{"formula": "BaRu2P2", "sg": "No. 139", "xc": "LDA", "density of states within about 0.2 eV of the Fermi energy [states/eV per atom]": 0.322}
{"formula": "AgIn", "sg": "No. 12", "case": "-1.2% biaxial strain in the (001) plane", "xc": "LDA", "density of states within about 0.2 eV of the Fermi energy [states/eV per atom]": 0.311, "average Fermi velocity [10⁵ m/s]": 12.22}
{"formula": "α-WC", "case": "at 12 GPa", "xc": "r2SCAN", "density of states within about 0.2 eV of the Fermi energy [states/eV per atom]": 0.131, "directionally averaged bare plasma frequency [eV]": 3.355, "intraband plasma energy for polarisation parallel to the basal plane [eV]": 3.376, "unscreened plasma frequency along c [eV]": 3.314, "bulk resistivity × MFP, directional mean [10⁻¹⁶ Ω m²]": 25.61, "resistivity–mean free path product in the basal plane [10⁻¹⁶ Ω m²]": 24.43}
{"formula": "VAlO3", "sg": "No. 148", "xc": "revPBE", "remark": "doubtful: the average over energy may be far from the value at the Fermi level itself, and can even change the other way", "density of states within about 0.2 eV of the Fermi energy [states/eV per atom]": 0.500}
{"formula": "FePtPdNi", "sg": "No. 47", "case": "-1.2% biaxial strain in the (001) plane", "xc": "PBE", "density of states within about 0.2 eV of the Fermi energy [states/eV per atom]": 0.857, "average Fermi velocity [10⁵ m/s]": 3.002, "spin polarization near the Fermi level [%]": -59.80, "largest atomic spin magnetic moment [μ_B]": 3.168, "ΔE vs. the undeformed cell [meV per atom]": 3.481, "average of the two in-plane principal stresses (tension taken as positive) [GPa]": -3.295}
{"formula": "ZnMn", "sg": "No. 221", "xc": "r2SCAN", "density of states within about 0.2 eV of the Fermi energy [states/eV per atom]": 0.483, "average Fermi velocity [10⁵ m/s]": 6.247, "spin polarization near the Fermi level [%]": -42.31, "largest atomic spin magnetic moment [μ_B]": 3.867, "lab value": "Mn0.50Zn0.50 (alloy, β1, CsCl type, Pm-3m): ordered moment = 3.4 μB (for Mn, canted, total Mn moment, neutron diffraction)"}
{"formula": "CoNi2Si6", "sg": "No. 71", "xc": "LDA", "density of states within about 0.2 eV of the Fermi energy [states/eV per atom]": 0.152}
{"formula": "Ir2PtNiSi4", "sg": "Pm", "case": "+3% uniaxial strain along [001]", "xc": "PBE", "density of states within about 0.2 eV of the Fermi energy [states/eV per atom]": 0.275, "ΔE vs. the undeformed cell [meV per atom]": 7.404, "longitudinal stress in uniaxial tension (+) or compression (−) [GPa]": 5.545}
{"formula": "InGaNSb", "sg": "No. 8", "xc": "rVV10", "remark": "doubtful", "density of states within about 0.2 eV of the Fermi energy [states/eV per atom]": 0.255}
{"formula": "HfNiGeSi", "sg": "No. 6", "case": "+2.4% biaxial strain in the (001) plane, other dimensions held", "xc": "SCAN", "density of states within about 0.2 eV of the Fermi energy [states/eV per atom]": 0.510}
{"formula": "CoNi2Al3", "sg": "No. 123", "case": "+2.25% shear strain between [100] and [001]", "xc": "PBE", "density of states within about 0.2 eV of the Fermi energy [states/eV per atom]": 0.475, "ΔE vs. the undeformed cell [meV per atom]": 2.532, "σ_shear [GPa]": 3.003}
{"formula": "NiY2O4", "sg": "No. 139", "xc": "WC", "density of states within about 0.2 eV of the Fermi energy [states/eV per atom]": 0.219, "spin polarization near the Fermi level [%]": -36.60, "largest atomic spin magnetic moment [μ_B]": 0.524}